First-principles data

According to LDA, CSSc4Se2 (I-4m2) (remark: doubtful: the cell and its end members may not have kept one structure) has an excess enthalpy over a mechanical mixture of I4/mmm Sc4CS3 and I4/mmm Sc4CSe3 of 7.231 meV atom⁻¹.
At the r2SCAN level, Sc4CSeS2 (I4/mmm) (remark: doubtful: the cell and its end members may not have kept one structure) shows an excess enthalpy over a mechanical mixture of I4/mmm Sc4CS3 and I4/mmm Sc4CSe3 of 3.471 meV atom⁻¹.